Simulation summary

Q: What does rev-vdW-DF2 give for the reaction Ir(MeCp)(cod)* → Ir(MeCp)* + cod* on Ir(111) precovered with 7.4 O per nm² (1.61 nm² cell, cod: 1,5-cyclooctadiene) (remark: DFT didn't follow the whole path)?
A: The Ir-C separation at the saddle point for the dissociating bond is 2.14 Å, the transition-state imaginary-mode wavenumber with immobile slab atoms, sign dropped is 142 1/cm, the Bader charge on the adsorbate in the transition state (net) is 0.69 e and the zero-point vibrational energy correction to the forward reaction barrier is -0.09 eV.